Computed values

amorphous oxide of Ga and Zn in the atomic ratio 1:2, O atom (bonded to 1 Ga and 3 Zn; 3.82 Å from the defect) at an O vacancy holding one H (charge -1; as H on metal; the missing O was bonded to 2 Ga and 1 Zn; nearest metals Zn at 1.8 Å, Ga at 1.9 Å, Ga at 2.1 Å, Zn at 2.7 Å and Ga at 3.4 Å)
functional: HSE06 on r2SCAN geometries
remark: such values missed their lab check; a learned potential made the glass; metals trap two of the electrons, and in HSE06 such forms are almost never as stable as charge +1
¹⁷O C_Q: 2.39 MHz

one argon atom introduced into the amorphous MoN structure, in one cell, at the highest saddle of the easiest endless path, with nearby atoms Mo 2.30, N 2.39, N 2.42, Mo 2.50, N 2.51 Å away, without zero-point energy
functional: RPBE on rescaled r2SCAN geometries
remark: not checked against measurements; the glass itself settled at a site, which makes this unsure; a saddle's energy may be too low, if the glass itself settled; a most stable site has a host atom moved to another place, and a lower one may have been missed; for H in metallic glasses such barriers are mostly above the measured ones; a learned potential made the glass
diffusion barrier: 4.66 eV

the gas-phase dissociative electron attachment e⁻ + Hf(OMe)4(NMe3) → Hf(OMe)4⁻ + NMe3
functional: r2SCAN-D4//ωB97X-D3(BJ)
remark: not checked against measurements
0 K thermochemical threshold energy: 1.36 eV

O_i defect in amorphous In-Ga-Zn oxide, cation ratio In:Ga:Zn = 3:1:2, site hosting a peroxide anion at net defect charge 0, cation–O distances 1.86 Å (Ga) and 2.27 Å (In) for one atom, 2.02 Å (Zn) and 2.32 Å (In) for the other
functional: r2SCAN meta-GGA
remark: a learned potential made the glass; not checked against measurements, and a related check on crystals missed; a single hole may be bound too weakly; one site in one model
charge-state transition level (−1/0) under the CBM: 0.23 eV
charge-state transition level (−1/0) referenced to the VBM: 0.98 eV

diamond cubic Si (space group Fd-3m), As on Si's site next to interstitial Ni, net spin 0 μB at charge +1 and 1 μB at charge 0
functional: DD-r2SCAN
remark: the pair isn't bound at some charges; depends on the cell's size; such values missed their lab check
reorganisation energy λ for q = +1, starting at the q = 0 equilibrium geometry: 0.02 eV
Huang–Rhys factor S for relaxation in charge state +1 from the geometry of charge state 0: 0.80
accepting-mode phonon energy ħΩ for charge state +1, along the +1/0 configuration coordinate: 19 meV
reorganisation energy λ for q = 0, starting at the q = +1 equilibrium geometry: 0.01 eV
Huang–Rhys factor S for relaxation in charge state 0 from the geometry of charge state +1: 0.78
accepting-mode phonon energy ħΩ for charge state 0, along the +1/0 configuration coordinate: 18 meV

A-lanthanum oxide, O-site N next to La-site Y (NO–YLa), charge 0, spin 1/2, on the O site with 6 La at a mean 2.73 Å, about Cs symmetry, nucleus: La with 6 O at 2.36 to 2.72 Å and 1 N at 2.71 Å, 2.71 Å from the atom with the most spin, mean of 2 alike
functional: PBEsol on HSE06 geometries
atomic spin population (Voronoi partitioning): 0.013 electrons

interstitially incorporated Rh in amorphous Si₂N₂O, ground-state site in each structural model, averaged over models
functional: DD-PBE0 on r2SCAN geometries
remark: not checked against measurements; a learned potential made the glass; the guest binds to a flaw of the glass in some cells
charge-state transition level (+1/+2) referenced to the VBM: 1.36 eV
charge-state transition level (0/+1) referenced to the VBM: 2.11 eV
charge-state transition level (−1/0) referenced to the VBM: 3.10 eV

decomposition of surface-bound CH₃CH(CH₃)OH to surface-bound CH₃CH(CH₂)OH and H on Ir(111) with 7.8 coadsorbed Cl atoms per nm², A = 1.03 nm²
functional: RPBE//rev-vdW-DF2
remark: the layer rearranges into a higher form than its reference, and a lower one may exist; the search may have missed a lower arrangement of the layer; the reactant is unbound in this method, so this means little
activation barrier relative to the adsorbed reactant: 1.44 eV

Cl-terminated m-HfO₂(1̄11) (9.2 Cl nm⁻²), top Hf atom (originally bonded to 4 O and 3 Cl) carrying 4 CF3COO (the surface has 4 Cl fewer), cell area 1.31 nm²
functional: r2SCAN+rVV10
remark: includes the strain of a crowded layer
atomic charge of Hf from Bader analysis: 2.75 e
summed ligand Bader charge: -2.97 e
outward movement of the Hf atom: 2.50 Å
shortest bond length between the Hf atom and the surface: 2.07 Å
number of remaining Hf–surface bonds: 3

α-cristobalite SiO2(101) with 4.9 single silanols per nm², O atom (in CHCuO2; bonded to C and Cu; one of 2 alike) of the adsorbed product of the step O-Cu(hfac)* + HCOOH → O-Cu(O2CH)* + Hhfac (earlier: Cu(hfac)2 binds at O-H and loses hfac as Hhfac), coverage 0.61 per nm²
functional: PBEsol ΔSCF on r2SCAN+rVV10 geometries
remark: not checked against measurements; the product may have lower forms
O 1s binding energy shift relative to O bonded to C in gas-phase HCOOH: -1.07 eV

the aqueous cleavage of the B-N bond of B(NH2)(OH)-NHB(NH2)2 (a cluster model of boron nitride) by water (helped by H3PO4), 3 further explicit waters, etchant at 1 mol/L, associative path
functional: r2SCAN-D4/SMD//B3LYP-D4
remark: this method missed its lab check; in ωB97M-V/SMD it lies below a neighboring minimum, so is no barrier from that side
Gibbs free energy of the second transition state (H transfer) relative to the separated reactants at 25 °C: -19.8 kJ mol⁻¹

cleavage of one H atom from adsorbed CH₃OH to form CH₂OH* and H* on the Sc/Si termination of ScSi(010) (axes chosen so that c < a < b)
functional: rev-vdW-DF2
remark: not checked against measurements
ΔE_rxn (species adsorbed separately): -0.02 eV